Calculated properties

Within hybrid DFT (HSE06), CsWOF<sub>6</sub> (space group Cm) is found to have a calculated E<sub>g</sub>^dir of 3.88 eV.
Al<sub>2</sub>Zr<sub>2</sub>GeO<sub>6</sub>(BO<sub>3</sub>)<sub>2</sub> (space group C2) was studied in hybrid DFT (HSE06), where its calculated E<sub>g</sub>^dir equals 5.49 eV and its calculated electronic band gap E<sub>g</sub> with SOC included equals 5.31 eV.
Tl<sub>2</sub>GeTe<sub>5</sub> (space group I4/mcm) was studied in hybrid DFT (HSE06), where its calculated E<sub>g</sub>^dir equals 0.15 eV. Measurements on Tl2GeTe5 (P4/mbm) find a band gap of 0.17 eV (Seebeck curve shape).
Na<sub>2</sub>LaTcO<sub>6</sub> (space group P2<sub>1</sub>) was studied in hybrid DFT (HSE06), where its calculated E<sub>g</sub>^dir equals 2.64 eV and its calculated electronic band gap E<sub>g</sub> with SOC included equals 2.56 eV.